Simulation summary

At the DFT-HSE06 level, a Li atom occupying a Ge lattice site (Li(Ge)) in A15 Nb3Ge (1 in 8) shows a N(E) within ~0.4 eV of EF of 0.829 states/eV per atom.